Simulation summary

When an O atom (neighbours Ga at 1.84 Å (which has 4 O), In at 2.17 Å (6 O), In at 2.22 Å (6 O), In at 2.59 Å (6 O); 3.96 Å from the defect) at an O vacancy holding one H (charge +1; as H on metal; the missing O was bonded to 2 Ga and 1 Zn; nearest metals Zn at 2.2 Å, Ga at 2.2 Å, Ga at 2.4 Å, Zn at 2.8 Å and Ga at 3.2 Å) in amorphous InGaZnO4 is calculated with r2SCAN (remark: such values missed their lab check; a learned potential made the glass), the electric quadrupole coupling constant C_Q of the O-17 nucleus is 4.38 MHz and the electric-field-gradient (EFG) asymmetry η is 0.11.